{"formula": "bare (111)-oriented iridium surface", "case": "surface Ir atom (bonded to 9 Ir, and to Ga of the adsorbate; level with the adsorbate-free surface's top heavy atom; one of 2 alike) beside reacted GaCl3 (split into Cl2Ga (on Ir) and Cl (on Ir)), adsorbate coverage of 0.98 per nm²", "xc": "RPBE ΔSCF on r2SCAN+rVV10 geometries", "remark": "its lab check passed, but had no case like this; other products may be lower", "iridium 4f7/2 electron binding energy below the Fermi level after calibration against a single experimental peak [eV]": 60.26, "ΔBE(Ir 4f7/2) vs. the substrate peak [eV]": -0.55}